DFT results

subsurface interstitial S under the Si-terminated hexagonal MoSi2(10-11) surface, 1.4 S atoms/nm², most stable site 2.15 to 4.3 Å deep | BEEF-vdW on rescaled rev-vdW-DF2 geometries (remark: the same calculation in rev-vdW-DF2 missed its lab check on pure metals; metastable, as a structure with a displaced host atom lies over 1 eV lower) | S absorption energy relative to H2S(g) − H2(g) (negative if exothermic) 5.95 eV | relative energy (on-surface sulfur taken as zero) 7.41 eV